Computed values

crystal  space group  theory  result
Ag1 Cr3 O8  P-1, No. 2  HSE06  calculated largest gap near EF 2.057 eV; calculated HOMO-LUMO energy gap ΔEHL 2.057 eV; maximum local spin moment 2.511 μ_B
Mg6 S5 Se1  C2/m, No. 12  HISS  calculated largest gap near EF 4.154 eV; calculated HOMO-LUMO energy gap ΔEHL 4.154 eV